{"compound": "CaPdGa5 intermetallic", "space_group": "P4/mmm, #123", "method": "DFT-r2SCAN", "width of the energy range where the principal components of Re ε differ in sign [eV]": 0.00, "average interband ε₂ between 800 and 2500 nm": 48}